| Compound | Symmetry | System | Functional | Remark | Result |
|---|---|---|---|---|---|
| baddeleyite (zirconia) | - | point defect Zr_i, charge +4, atom: O with 4 Zr at 1.98 to 2.28 Å, 2.0 Å from the defect | r2SCAN meta-GGA | - | Bader charge of O (ground state) -1.30 e; change in the Bader charge of O (from the perfect crystal) 0.00 e |
| clean Si(001)-2×1 | - | band of the antisymmetric C-H stretch of CH3 bonded to Si (2 modes per cell) at the reacting site after the step SiH3CH3(g) → SiH2CH3* + H* (at the two atoms of one dimer (bare Si and bare Ge)), 2.4 nm² cell | r²SCAN+rVV10 | the product may have lower forms | harmonic wavenumber of the band's lowest mode 3094 cm-1; harmonic wavenumber of the band's highest mode 3103 cm-1 |
| N on O's site in a stack of orthorhombic Hf0.5Zr0.5O2 between W(001) electrodes | - | 1.9 Å from the electrode's outer plane at interface 1, at a site bonded to 2 Hf + 1 W, 7.5×10¹³ per cm² | LAK | one site in one model; not checked against measurements | formation energy at the electrode's Fermi level (against N2 molecules and O2 molecules) 2.85 eV |
| Hf4CuP | P4/mcc | geometry optimized at the r²SCAN level | HSE06 + Boltzmann transport with a constant mean free path | not checked against measurements | transverse orbital magnetoresistance Δρ/ρ (averaged over three axes, with field times mean free path at 100 T nm) 5.5 %; transverse orbital magnetoresistance Δρ/ρ (averaged over three axes, with field times mean free path at 1000 T nm) 110 %; longitudinal orbital magnetoresistance Δρ/ρ (averaged over three axes, with field times mean free path at 100 T nm) 2.6 %; longitudinal orbital magnetoresistance Δρ/ρ (averaged over three axes, with field times mean free path at 1000 T nm) 30 % |
| Rh atom occupying an Ru site in amorphous Ru80P20 | - | averaged over the different sites | RPBE on r²SCAN geometries | not checked against measurements; a learned potential made the glass; sites were chosen for an easy hop of the host's atom | binding energy to a neighbouring Ru vacancy (positive if they attract) 0.10 eV; barrier to hop into a neighbouring Ru vacancy 0.84 eV |
| amorphous oxide with a metal composition of In:Ga:Zn = 2:1:1 | - | O atom (bonded to 1 In, 1 Ga and 1 Zn; 3.58 Å from the defect) at an O vacancy (charge 0; the missing O was bonded to 2 In and 2 Zn; nearest metals Zn at 1.6 Å, Zn at 1.9 Å, In at 2.1 Å, In at 2.5 Å and Ga at 3.4 Å) | r2SCAN meta-GGA | such values missed their lab check; a learned potential made the glass | quadrupole coupling C_Q of ¹⁷O 5.33 MHz; field-gradient asymmetry η 0.55 |
| the aqueous cleavage of the Si-Si bond of SiH-Si under the dimer of a nine-atom cage cut from Si(100) and capped with H (a cluster model of silicon) by HF | - | 3 further explicit waters, etchant at 1 mol/L, direct path with no adduct | ωB97M-V/SMD//B3LYP-D4 | this method missed its lab check; rough, as its top isn't a saddle | gas-phase electronic part of the Gibbs energy barrier at 25 °C 134.0 kJ/mol; continuum solvation part of the Gibbs energy barrier at 25 °C -66.7 kJ/mol; zero-point part of the Gibbs energy barrier at 25 °C -1.2 kJ/mol; thermal enthalpy part of the Gibbs energy barrier at 25 °C 2.6 kJ/mol; entropic (-TΔS) part of the Gibbs energy barrier at 25 °C 45.8 kJ/mol |
| otherwise adsorbate-free Al0.25Ga0.75N(10-10) surface | - | reaction H* + H* → H2(g) (recombinative desorption) at two bonded surface atoms (Ga-H and N-H), surface cell area 1.29 nm² | r²SCAN+rVV10 | one random arrangement of the alloy | H-H distance at the transition state (a bond that the reaction forms) 0.94 Å; Ga-H distance at the transition state (a bond that the reaction breaks) 1.87 Å; N-H distance at the transition state (a bond that the reaction breaks) 1.57 Å; lower bound on the transition state's imaginary frequency 1181 cm-1 |
| amorphous W65O35 | - | melt-quenched | DFT (PBEsol) | its elements have begun to separate, so it may depend on the cell's size; not fully relaxed; a learned potential made the glass | typical distance from O to the nearest O 2.47 Å; typical distance from O to the nearest W 2.00 Å; typical distance from W to the nearest W 2.60 Å |
| Sc-doped polar orthorhombic Hf0.5Zr0.5O2 (Pca2₁) with Sc on 6.25% of cation sites and charge-compensating vacancies on 1.56% of O sites | - | (001) film, biaxial strain ε = 0%, one Hf15Zr15Sc2O63 quasirandom cell, lowest-lying unconstrained +P to −P path found, 32 f.u. | DFT (PBEsol) | not checked against measurements; the path passes a structure below both polar states | switching barrier 29.9 meV per formula unit |
| rutile TiO2 supercell (16 formula units) with 1 Y and 1 Ta substituting for Ti atoms | - | lowest-energy arrangement identified, zero stress, space group Cm (No. 8) | r²SCAN+rVV10 | not checked against measurements; the rutile cell can't hold a distortion that may lower it | effective coordination number of Y 6; largest displacement of Y from its ideal site 0.16 Å; mean bond length of Ta 1.979 Å; shortest bond of Ta 1.940 Å; effective coordination number of Ta 6; largest displacement of Ta from its ideal site 0.03 Å |
| a-Si3N4 with 4.3 NH2/nm² and 4.3 NH/nm² | - | Hf(NO3)4 adsorbed on a full inhibitor layer of acetylacetone (enol) (bound by Hacac + NH2* → C5H7O2* + NH3; 3.4 per nm²), less one molecule per cell,, 1.16 nm² surface unit cell | HSE06-D3(BJ)//r²SCAN+rVV10 | not checked against measurements; one patch of a glass that a learned potential made; the slab has a lower form | molecular adsorption energy (negative if bound) -1.45 eV |
| N(CH3)2* + SiBr2* formation from SiBr2N(CH3)2* on the (210) plane of TiSi with a terminating Si layer (unit cell edges b < c < a) | - | - | harmonic transition-state theory on optB88-vdW//rev-vdW-DF2 | the same calculation in rev-vdW-DF2 missed its lab check on barriers | log10 of the forward rate constant in s⁻¹ (200 °C) 4.4; log10 of the forward rate constant in s⁻¹ (300 °C) 5.7; log10 of the forward rate constant in s⁻¹ (400 °C) 6.7; log10 of the backward rate constant in s⁻¹ (300 °C, per site at unit coverages) 8.8 |
| cleavage of free BF(OH)2⁺ into BF(OH) and OH with the charge remaining on BF(OH) | - | - | ωB97M-V//ωB97X-D3(BJ) | not checked against measurements | dissociation energy at 0 K 1.71 eV |
| bare Mo(110) slab | - | N atom (in C6H18N3Ti; bonded to 2 C and Ti) of the adsorbed product of the step Ti(NMe2)4 → Ti(NMe2)3* + NMe2*, θ = 0.89 nm⁻² | r²SCAN ΔSCF on r²SCAN+rVV10 geometries | its lab check passed, but had no case like this; the product may have lower forms; the hole is probably overscreened in this small cell | core-level N 1s binding energy (from the Fermi level, calibrated to one measured line) 398.03 eV |
| organosilicate glass (SiCOH) with CH2 as a quarter of its bridges (modelled as Si32C16O48H32) | - | reaction Si-C + HF → Si-F + H-C of one molecule with one Si-C bond, at one 1.86 Å bond picked as typical, with the attacked Si bonded to 2 O and 2 C, and the leaving C to 2 H and 2 Si at angles of 108°, 110° and 118° to the bond | PBE0-D3(BJ) on r²SCAN+rVV10 geometries | the glass is a bond-switching model | calculated gap of the cell at Γ (before the molecule comes) 7.01 eV; calculated gap of the cell at Γ (with the molecule beside it, before it reacts) 7.04 eV; calculated gap of the cell at Γ (at the transition state) 7.04 eV; calculated gap of the cell at Γ (in the product) 7.06 eV |